We ran CCSD(T)//ωB97X-D3(BJ) on the gas-phase oxidative-addition pathway from Ni(CO)<sub>3</sub> + CH<sub>3</sub>OH to NiH(CH<sub>3</sub>O)(CO)<sub>3</sub> (remark: the same calculation in ωB97M-V missed its lab check on transition metals' reaction enthalpies; a large T1 diagnostic; the path may end in a higher isomer of the product) and found that its reaction enthalpy at 298 K is 104.1 kJ/mol.
When the gas-phase reaction In(nPr)Cl2 → InHCl2 + propene is calculated with ωB97M(2)//PBE0-D3(BJ) (remark: not checked against measurements), the reaction enthalpy at 298 K is 109.7 kJ/mol.
When the gas-phase reaction AsBr3 + H2O → AsBr2(OH) + HBr is calculated with CCSD(T)//PBE0-D3(BJ) (remark: not checked against measurements), the reaction enthalpy at 298 K is 30.5 kJ/mol.
When the gas-phase reaction Al(CH3CH(CH2)CH3)2Cl → AlCl + CH3CH(CH3)CH2CH2CH(CH3)CH3 is calculated with ωB97M-V//PBE0-D3(BJ) (remark: not checked against measurements), the reaction enthalpy at 298 K is 86.7 kJ/mol.
We ran CCSD(T)//ωB97X-D3(BJ) on the gas-phase protolysis SiH3N(CH3)2 + CH3OH → SiH2(N(CH3)2)(OCH3) + H2 and found that its reaction enthalpy at 298 K is -105.1 kJ/mol.
When the gas-phase reaction Al(CH3CH(CH3)O)Cl2 → AlCl2 + CH3CH(CH3)O is calculated with CCSD(T)//PBE0-D3(BJ) (remark: not checked against measurements), the reaction enthalpy at 298 K is 485.3 kJ/mol.
We ran PW6B95-D3(BJ)//ωB97X-D3(BJ) on the gas-phase reaction MoOCl4 + C6H5OH → MoO(OC6H5)Cl3 + HCl (second reactant: a molecular model of a phenolic hydroxyl; surface modeled: an oxidised carbon mask, or a resist) (remark: not checked against measurements) and found that its reaction enthalpy at 298 K is -37.0 kJ/mol.
We ran CCSD(T)//PBE0-D3(BJ) on the gas-phase reaction Sn(OMe)4 + H2O → Sn(OH)(OMe)3 + MeOH (remark: not checked against measurements) and found that its reaction enthalpy at 298 K is 0.6 kJ/mol.
We ran r2SCAN-D4//PBE0-D3(BJ) on the gas-phase reaction V(NEt2)4 + NH3 → V(NH2)(NEt2)3 + HNEt2 (remark: not checked against measurements) and found that its reaction enthalpy at 298 K is 11.3 kJ/mol.
We ran RPBE//PBE0-D3(BJ) on the gas-phase reaction Nb(CH3O)5 → Nb(CH3O)4 + CH3O (remark: not checked against measurements) and found that its reaction enthalpy at 298 K is 317.3 kJ/mol.
We ran ωB97M-V//PBE0-D3(BJ) on the gas-phase reaction Al(CH3CH(CH2)CH3)2(N(CH3)2) → Al(CH3CH(CH2)CH3)(N(CH3)2)(CH3) + CH3CHCH2 (remark: not checked against measurements) and found that its reaction enthalpy at 298 K is 79.0 kJ/mol.
We ran PBE0-D3(BJ) on the gas-phase reaction AlH2(NHMe) → AlH3 + HN=CH2 (remark: not checked against measurements) and found that its reaction enthalpy at 298 K is 216.4 kJ/mol and its reaction entropy at 298 K and 1 bar is 142 J/(mol K).